Within DFT-r2SCAN, YBiRu2O7 in No. 74 is found to have a heat of formation of -1.84 eV/atom.

Heusler Ru2NbAl was studied in r²SCAN+rVV10, where its heat of formation equals -0.74 eV/atom.

Within DFT-HSE06, ZnBeSi2N4 in No. 4 is found to have a heat of formation of -1.05 eV/atom.

Within r²SCAN+U, Li12Fe4NbO3(HPO4)3(PO4)4(OH) in No. 1 is found to have a heat of formation of -2.33 eV/atom.